## zinc selenide (R3m, #160), (11$\bar{2}$0)-oriented surface, film thickness 10.0 Å
DFT-r2SCAN results
electron affinity: 3.57 eV
measured: ZnSe (cubic, F-43m): electron affinity 4.09 eV

## Cu3Au-type MnNi$_{3}$, (311)-oriented surface, film thickness 5.3 Å
vdW-DF results
density of states within about 0.2 eV of the Fermi level: 1.247 states/eV per atom
spin polarisation near the Fermi level: -32.60 %
largest spin moment on one atom: 3.961 μB

## CuZnGaSe$_{3}$ (Cm, #8), (010)-oriented surface, film thickness 4.0 Å
HISS results
theoretical smallest direct gap: 3.078 eV

## CrTiHfN3 (P3m1), (11-20) surface, 4.6 Å film
DFT-PBEsol results
remark: not the ground state
mean distance to the nearest neighbour: 2.048 Å
distance between the film's outermost nuclei: 3.079 Å
shortest distance between two atoms: 1.979 Å

## ScBiS$_{2}$, (010)-oriented film, ~7 Å thick ({11-20} of the parent hexagonal lattice), outermost Sc replaced by Y
DFT-PBEsol results
remark: doubtful
work function: 3.47 eV

## BiSBr (P21/m), sheet, 3 layers
DFT (LDA) results
electron affinity: 5.60 eV

## Rh$_{2}$Cu$_{5}$ (P$\bar{1}$, #2), neutral Rh-site vacancy, supercell of 28 atoms
DFT-PBEsol results
density of states within about 0.4 eV of the Fermi level: 0.897 states/eV per atom

## Ca$_{2}$Au$_{2}$PSb (P3m1, #156), neutral Ca-site vacancy (site 1 of 2), 24-atom supercell, referenced to the pure elements
r2SCAN+SOC results
remark: doubtful: it includes the strain energy of another functional's geometry
formation energy: 3.33 eV

## In$_{6}$TeSe$_{2}$S$_{12}$ (I4/m, #87)
PET-OMat-S (machine-learned potential) results
volume: 26.8 Å³ per atom

## HgGeF$_{6}$ (R$\bar{3}$, #148), Ag atom occupying a Hg lattice site, 1 out of 4
optB88-vdW results
remark: doubtful: it includes the strain energy of another functional's geometry
substitution energy: 1.17 eV

## Cu$_{8}$Ge (I4/mmm, #139)
HSE12s results
theoretical band gap: 0.00 eV

## CaNiSi$_{2}$ (P6$_{3}$/mmc, #194), (11$\bar{2}$0)-oriented surface, film thickness 3.8 Å
DFT (LDA) results
work function: 4.11 eV